[DFT-HSE06] langasite-type Ba₃Ga₃NbSi₂O₁₄: calculated band gap = 5.25 eV